Calculated properties

formula, space group, case, method, remark, result
amorphous InGaZnO4 with an amorphous SiO2 overlayer, -, In atom (bonded to 4 O at 2.12 to 2.18 Å and 1 N at 2.14 Å; bonded to the added N; 0.9 Å into the amorphous InGaZnO4 from the interface) at an O vacancy with added NH (charge 0; 1.6 Å into the amorphous InGaZnO4 from the interface) in a stack, HSE06 ΔSCF, atoms' shifts narrowly missed their lab check; one small model of the interface, In 3d CLS vs. the same atom with the defect absent -0.17 eV
amorphous In-Ga-Zn oxide (In:Ga:Zn = 1:3:2), -, "O atom (bonded to 1 In and 2 Ga; 3.26 Å from the defect) at an O vacancy holding one H (charge +1; as H on metal; the missing O was bonded to 3 Ga; nearest metals Ga at 1.8 Å, Ga at 1.8 Å, Ga at 3.3 Å, Ga at 3.4 Å and Ga at 3.4 Å)", LAK on r²SCAN geometries, such values missed their lab check; a learned potential made the glass, ¹⁷O quadrupolar coupling constant C_Q 5.11 MHz
"tetragonal (P42/nmc) Hf0.5Zr0.5O2 with Sr on 3.12% of the cation sites, compensating vacancies on 1.56% of the O sites and uncompensated vacancies on 3.12% of the O sites", -, "stress-free, one quasi-random Zr16Hf15SrO61 cell", DFT-LDA, "the same calculation in r2SCAN+rVV10 missed its lab check; the tetragonal cell is distorted, and is tetragonal only on average", "orientationally averaged static dielectric constant, clamped cell 33.1; smallest eigenvalue of the static εr tensor at zero strain change 27.5; middle eigenvalue of the static dielectric tensor at fixed strain 34.0; largest principal static εr at constant strain 37.8"
reaction Mo(PhEt)2* → Mo(PhEt)* + PhEt* on Mo(321) precovered with 0.6 PhEt per nm², -, "1.67 nm² cell, PhEt: ethylbenzene", r²SCAN+rVV10//rev-vdW-DF2, the same calculation in rev-vdW-DF2 missed its lab check on clean surfaces' barriers; any barrier to entering the layer is left out, transition-state energy referenced to the vapour-phase reactant -5.66 eV
zinc oxide (ZnO), -, "Zn-vacancy-assisted migration of Zn-site Be, path: the lowest for long-range travel, charge -2", GGA-PBEsol, a rival form or path lies close; not checked against measurements, lowest eigenvalue of the saddle-point elastic dipole tensor relative to the orientation-averaged ground state (positive for lattice expansion) 5.0 eV; intermediate principal value of the saddle-point elastic dipole tensor relative to the orientation-averaged ground state (positive = expansive) 6.1 eV; largest principal value of the saddle-point elastic dipole tensor relative to the orientationally averaged ground-state dipole tensor (positive for lattice expansion) 8.0 eV
gallium arsenide (GaAs), -, "Ir replacing Ga, in its lowest form at each charge", HSE06 hybrid DFT, the spin is unsure, "E(0/+) - E_VBM 0.50 eV; pressure coefficient of the (+1/0) charge transition level with respect to the valence band edge -4 meV/GPa; d(EC − ET)/dp, +1/0 level 121 meV/GPa"
antiferroelectric lead zirconate, -, "Co interstitial, in the growth that favours it most, with chemical potentials relative to the elements of 0 eV for Co", r²SCAN with HSE06 band edges, a lower state may be missing; not checked against measurements, formation energy E_f of the defect with charge +4 for a Fermi level at the top of the valence band -4.68 eV; formation energy E_f of the defect with charge +3 for a Fermi level at the top of the valence band -4.15 eV; formation energy E_f of the defect with charge +2 for a Fermi level at the top of the valence band -2.78 eV; formation energy E_f of the defect with charge +1 for a Fermi level at the top of the valence band -0.56 eV; formation energy E_f of the defect with charge 0 for a Fermi level at the top of the valence band 2.46 eV; formation energy E_f of the defect with charge -1 for a Fermi level at the top of the valence band 5.67 eV
amorphous indium gallium oxide with an atomic In:Ga ratio of 1:5, -, "O atom (bonded to 3 Ga; 3.58 Å from the defect) at an O vacancy (charge 0; the missing O was bonded to 3 Ga; nearest metals Ga at 1.5 Å, Ga at 1.7 Å, Ga at 1.9 Å, Ga at 3.6 Å and Ga at 3.6 Å)", HSE06 on r²SCAN geometries, such values missed their lab check; a learned potential made the glass, ¹⁷O quadrupolar coupling constant C_Q 6.37 MHz
wurtzite AlN, P63mc, "C on N's site next to Mg on Al's site, in its lowest form at each charge", HSE06 hybrid DFT, the spin is unsure; not checked against measurements, "relaxation volume of the defect with charge 0 8.7 Å^3; rate of change of formation energy with (001) in-plane biaxial tensile strain at charge 0 -237 meV/%; dE_f/dε for uniaxial stress ∥ [100] (ε > 0 in tension, q = 0, min. over orientations) -106 meV/%; highest slope of formation energy vs. tensile strain among defect orientations, uniaxial stress along [100], charge 0 -40 meV/%"
amorphous In-Zn oxide (In:Zn = 2:1), -, "In atom (neighbours O at 2.11, 2.14 and 2.19 Å; H at 1.91 Å; nearest metal Zn at 3.06 Å; 1.91 Å from the defect) with the most spin in its sphere at an O vacancy with one H 3.6 Å away (charge 0; as H on metal; the missing O was bonded to 3 In; the metals nearest to the vacant site are In at 2.0 Å, In at 2.0 Å, In at 2.7 Å, In at 3.4 Å and In at 3.5 Å)", LAK on r²SCAN geometries, a learned potential made the glass; it may ionize in a larger cell; this form is never the stable one in HSE06, spin-up minus spin-down s-electron count in the atomic PAW sphere 0.088 electrons; on-site p spin magnetisation within the PAW radius 0.094 electrons; l = 2 spin population in the atom's PAW augmentation sphere 0.000 electrons
"O vacancy occupied by a single H atom in amorphous In2O3, 150-atom cells", -, -, DD-PBE0, "a learned potential made the glass; not checked against measurements; leaves out levels buried in the valence band; some of its traps are shallow in r2SCAN, and may ionise in a larger cell", "standard deviation across sites of the occupied Kohn–Sham defect state energy, in the -1 charge state 0.25 eV"
amorphous gallium zinc oxide with an atomic Ga:Zn ratio of 1:5, -, "Ga atom (bonded to 4 O at 1.82 to 1.91 Å), defect-free, quenched sample 5", HSE06 on r²SCAN geometries, such values missed their lab check; a learned potential made the glass, nuclear quadrupole coupling constant C_Q of ⁷¹Ga -17.4 MHz
neutral aqueous hydrolysis of Al(OH)F(H2O)–NHAl(OH)2(H2O) (a cluster mimicking AlN) at the Al–N bond, -, "3 further explicit waters, in pure water, hydrolysis", ωB97M-V/SMD//B3LYP-D4, "this method missed its lab check; includes the metal's uptake of water; the metal may hold too few waters; forms with a further bridge, which can be much lower, were left out", electronic energy of the entrance-channel complex relative to the separated-reactant asymptote -77.4 kJ/mol; TS electronic energy relative to free reactants (Al-N bond breaking) -16.8 kJ/mol; electronic energy of the post-reaction complex with respect to the separated reactants -133.8 kJ/mol
the reaction AlH3Br* + ZrBr3* → ZrHBr3* + AlH2Br* on Al-terminated D023-ZrAl3(110), -, -, harmonic transition-state theory on RPBE//rev-vdW-DF2, -, "log10(kf/s⁻¹) at 200 °C, per site at unit coverages 11.7; log10(kf/s⁻¹) at 300 °C, per site at unit coverages 12.0; log10(kf/s⁻¹) at 400 °C, per site at unit coverages 12.2; log10 of the reverse rate constant in s⁻¹ at 300 °C, per site at unit coverages 5.3"
amorphous Si:H at 10 at.% H concentration (cell composition H12Si108), -, "reaction Si-Si + CH3OH → Si-OCH3 + H-Si of one molecule with one Si-Si bond, at one 2.36 Å bond picked as typical, with the attacked Si bonded to 4 Si, and the leaving Si to 4 Si at angles of 88°, 102° and 111° to the bond", r²SCAN on r²SCAN+rVV10 geometries, "barely checked against measurements; a learned potential made the glass; probably about 0.2 eV too low, to judge by coupled cluster on molecules; the highest of 3 saddles", activation energy relative to the molecule's lowest-energy state next to the bond 3.02 eV
"germanium (100)-(2×1) whose dimers each hold one OH and one hydrogen, all OH on the same side of the row, after 2.3 OH per nm² are replaced by chlorine", -, 1.28 nm² cell, r²SCAN+rVV10, -, "mean net atomic charge (Bader) before modification, surface Ge that gains 1 added Cl neighbors 0.53 e; mean net atomic charge (Bader) after modification, surface Ge with 1 added Cl neighbors 0.47 e; avg. Ge-Ge back bond length, surface before modification, intact bonds, surface Ge with 1 added Cl 2.469 Å; dbb(Ge–Ge), mean over intact back bonds, after modification, surface Ge bonded to 1 added Cl 2.470 Å"
"(-111) facet of monoclinic HfO2, bare before replacement of O by 2 F at 0.8 nm⁻²", -, "recoil ejection of HfF2 from the surface, kick along the outward normal to the group HfF2 as a whole with ligands that it shared with its neighbours, which has 5 Hf-O and 3 F-Hf bonds to the surface and whose Hf lies 1.23 Å below the highest atom, 1.31 nm² cell at 0 K, one trajectory after a recoil of 21.24 eV, the departing fragment being the kicked atoms with any ligands that hung on them, less any that have broken away", r²SCAN molecular dynamics, -, maximum restoring force on the departing fragment 8.26 eV/Å; upward displacement of the departing fragment at the peak retarding force 0.74 Å
single nitrogen vacancy close to the hBN/1L WSe2 heterointerface, -, "5.1 Å into the h-BN from interface 1, at a site bonded to 3 B, Fermi level at the VBM of monolayer WSe2, against N2 molecules", r²SCAN+rVV10, one site in one model; not checked against measurements, "ΔEf, charge state 0 8.00 eV"
"TS1 (aqueous Mo–O cleavage by HF2⁻, MoO2(OH)-OMoO2OH cluster model of MoO3)", -, "2 further explicit waters, etchant at 1 mol/L, a path on which the metal first binds the new group; at this point: Mo-F forms", ωB97M-V/SMD//B3LYP-D4, -, WBI of the Mo–O bond to the leaving group 0.94; q_IAO(central Mo) 1.92 e; IAO atomic charge on the departing O atom -0.81 e; Mo-F Wiberg bond order (forming bond) 0.04
silicon carbide (SiC), P63mc, "N interstitial at the C-core 30° basal Shockley partial dislocation, 4H polytype, Burgers vector 1/3⟨1-100⟩, line along ⟨11-20⟩, glide plane (0001), core structure: glide set, with its core atoms paired along the line, one defect per 12.3 Å of line", r2SCAN meta-GGA, "this method missed its lab check in Si; the core shifts or is rebuilt, so it depends on the defects' spacing", binding energy to the dislocation (positive = attractive) at a Fermi level 0.44 eV above the VBM 4.00 eV; binding energy to the dislocation (positive = attractive) at a Fermi level 1.85 eV above the VBM 3.64 eV
*PH3 → *PH2 + *H on Mo5Si3(110) (Si-terminated), -, -, r²SCAN+rVV10//rev-vdW-DF2, not checked against measurements, ΔE_rxn (species adsorbed separately) -0.99 eV
a shorted capacitor of wurtzite AlN (0001) between Ru(0001) electrodes, -, "16 cation planes thick, hcp Ru strained to fit the film, abrupt single-domain model, at the interface that the polarization points toward", r²SCAN+rVV10, not checked against measurements, areal density of Al(film)–Ru(electrode) contacts 24.0 per nm²; length of the shortest contact between aluminum in the film and ruthenium in the electrode 2.62 Å; average contact length d_avg from aluminum in the film to ruthenium in the electrode 2.86 Å
"c-BN:S (F-43m) with S_N on 1.56% of N sites, 1.3×10²¹ cm⁻³", -, "periodic array of neutral dopants, at the undoped r2SCAN lattice, no spin-orbit coupling", HSE06 on r²SCAN geometries, not checked against measurements, "change in VBM energy due to doping, with the host atom cores as reference 0.005 eV; spectral weight retained by the valence band edge 99 %; fraction of the valence band edge state on sulfur 2.0 %; doping-induced conduction band edge shift (aligned at the host cores) -0.194 eV; Bloch spectral weight of the CB edge 99 %; S contribution to the conduction band minimum 4.5 %"
reaction HfH(cyclo[CCHCHCHCH])(NH)* → HfH(cyclo[CCHCHCHCH])* + NH* on Hf/N-terminated HfN(100), -, -, rev-vdW-DF2, -, breaking Hf-N bond distance at the TS 3.29 Å; magnitude of the imaginary frequency at the transition state in the rigid-slab approximation 10 cm⁻¹; net QTAIM charge on the adsorbate in the transition state -1.42 e; ZPE difference between transition state and initial state -0.02 eV
amorphous gallium zinc oxide with an atomic Ga:Zn ratio of 1:1, -, "Zn atom (bonded to 5 O; 3.50 Å from the defect) at an O vacancy (charge +2; the missing O was bonded to 1 Ga and 3 Zn; nearest metals Ga at 2.1 Å, Zn at 2.7 Å, Zn at 2.8 Å, Zn at 2.9 Å and Ga at 3.2 Å)", LAK on r²SCAN geometries, such values missed their lab check; a learned potential made the glass; includes a lasting rearrangement of the glass, ⁶⁷Zn C_Q 35.2 MHz
the reaction Ir(cyclo[C(CH2CH2)CHCHCHCH])(cod)* → Ir(cod)* + cyclo[C(CH2CH2)CHCHCHCH]* on Ir(100), -, "cod: 1,5-cyclooctadiene", RPBE//rev-vdW-DF2, "an adsorbate's ring lies on the surface, and has nearly left its metal; close to its periodic image, so may depend on the cell's size; the barrier may be far too high, as the path may not begin at the reactant's lowest pose; no saddle, as the path falls straight to the products", E_max(proposed path) − E(adsorbed reactant) 0.23 eV
trinickel silicide (Ni3Si), Pm-3m, W replacing Ni, PBEsol on r²SCAN geometries, not checked against measurements, solution energy of W relative to bulk W and bulk Ni 1.87 eV
perovskite cell of 8 BaTiO3 units with co-substitution of 2 Ba by La and 2 Ti by Sc, -, "one quasi-random cell, stress-free, space group Cm, pseudocubic axes a ≤ b ≤ c", PBEsol on r²SCAN+rVV10 geometries, not checked against measurements, "mean Born effective charge Z*aa of Ti 5.99 e; average Born effective charge of Ti along the b axis 5.99 e; avg. Ti Born effective charge (BEC, cc component) 5.99 e; mean Born effective charge Z*aa of Sc 4.80 e; average Born effective charge of Sc along the b axis 4.80 e; avg. Sc Born effective charge (BEC, cc component) 4.45 e"
H-covered diamond(001)-2×1, -, "neutral As atom on C's site, 1.01 nm² cell", r²SCAN+rVV10, a carrier lies partly on the slab's underside; includes a rearrangement of the surface, avg. As-host bond length (top atomic layer) 2.02 Å; avg. As-host bond length (As in atomic layer 2) 1.95 Å; average As–host bond length in the top atomic layer with the site's H removed 1.97 Å
amorphous In-Ga-Zn-O (In:Ga:Zn = 1:3:6), -, "O atom (bonded to 1 In and 3 Zn; 2.82 Å from the defect) at an O vacancy holding two H (charge 0; as two H on metals; the missing O was bonded to 1 Ga and 3 Zn; nearest metals Ga at 1.6 Å, Zn at 2.1 Å, Zn at 2.2 Å, Zn at 2.7 Å and Zn at 3.4 Å)", HSE06 on r²SCAN geometries, such values missed their lab check; a learned potential made the glass, ¹⁷O quadrupolar coupling constant C_Q 1.60 MHz
a single Ni adatom on Ru(0001) under 1.5% of biaxial compression, -, -, RPBE, not checked against measurements, "surface migration energy by the hopping mechanism, easiest direction 0.201 eV"
rhombohedral InGaZnO4 (R3m) with Mn substituting for 11.1% of the In (1.4×10²¹ dopants per cm³), -, "crystal with Ga and Zn in separate layers, periodic array of neutral dopants, at the undoped r2SCAN lattice, site symmetry m", r2SCAN meta-GGA, not checked against measurements, magnetic moment per dopant atom 4 μ_B